formula & symmetry & system & theory & remark & result \\
\hline
indium monophosphide & F-43m & stretched along [100] with all other stress components relaxed to a constant 2 GPa hydrostatic tension, stress and strain in excess of their hydrostatic values & RPBE & not checked against measurements & ideal tensile strength (first maximum of the true stress) 13.9 GPa; engineering strain at the peak of the tensile stress–strain curve 35 % \\
CH$_3$C(O)CC(CH)O adsorbed on the Ir(211) surface & - & - & rev-vdW-DF2 & - & shortest interfacial C–Ir bond, adsorbate C to surface Ir 2.05 Å; shortest interfacial O–Ir bond, adsorbate O to surface Ir 2.07 Å; max. C-C bond length (adsorbate) 1.50 Å; length of the longest C-O bond within the adsorbed species 1.30 Å \\